DFT results

junction between potassium niobate and lanthanum scandate (substrate: LaScO₃(001))
functional: a dielectric-dependent hybrid + spin-orbit coupling
VBO (KNbO₃ − LaScO₃): 0.278 eV
calculated bandgap of KNbO₃: 2.785 eV
calculated bandgap of LaScO₃: 6.168 eV